DFT results

At the PET-OMat-S (machine-learned potential) level, Nb2WVO8 in Cmm2 (remark: not the ground state; doubtful: it relaxed to a cell whose proportions differ from the given one's by over 8%) shows a mean atomic volume of 12.2 Å³ per atom.
According to CHGNet 0.3.0 (machine-learned potential), ordered Mg0.5Cd0.5F2 in #123 has a mean atomic volume of 12.2 Å³ per atom.
At the PET-OMAD-S (machine-learned potential) level, In8TeSeS6 in #8 (remark: doubtful: it relaxed to a cell whose proportions differ from the given one's by over 8%) shows a mean atomic volume of 24.7 Å³ per atom.
At the PET-OMAD-S (machine-learned potential) level, ordered Sn0.25Si0.75 in #115 shows a mean atomic volume of 23.2 Å³ per atom.
At the PET-OMAD-S (machine-learned potential) level, InGaPAs in P3m1 shows a mean atomic volume of 24.1 Å³ per atom.
According to GGA-PBE, Sn2SbCl in #166 has a mean atomic volume of 30.7 Å³ per atom.
At the GGA-PBE level, Al12Ag3Au in #229 shows a mean atomic volume of 16.8 Å³ per atom.
According to GGA-PBE, Ge2Si5C in #82 has a mean atomic volume of 18.0 Å³ per atom.